First-principles data

compound, space group, system, functional, remark, work function φ [eV]
Zr₂ZnC, Cmcm, "(0 0 1) facet, 4.5 Å thin film", GGA-PBEsol, -, 3.44
PtPdNi2, R-3m, "(11-20) surface, 4.0 Å film", HSE06, doubtful, 4.34
L12 TiRh₃, -, "(1 1 1) facet, 13.2 Å thin film", optB88-vdW, -, 4.62
Sc₃BC₃, -, "(110) surface slab, ca. 12 Å thick, in the ordered crystal's own setting", HSEsol+SOC, -, 3.90